Formula  Symmetry  Method  Result
Al2NbTi  P4/mmm, no. 123  r2SCAN  shortest Al–Al distance 2.82 Å; d_NN(Ti–Nb) 2.82 Å
YPt5  Cmmm  r2SCAN  shortest Pt–Pt distance 2.77 Å; d_NN(Y–Pt) 2.85 Å